Calculated properties

bismuth oxyselenide (I4/mmm, tetragonal) (-1.6% uniaxial strain along [001]) was studied in HSE06@PBE, where its calculated smallest direct gap equals 2.199 eV.